Computed values

We ran MS-B86bl on Np2Pd2In (space group P4/mbm) (remark: not the ground state) and found that its magnetization M is 1.53 Bohr magnetons per atom.
When MnCo2Al2Ga2 (space group Fmm2) is calculated with DFT-PBEsol, the magnetization M is 0.22 Bohr magnetons per atom.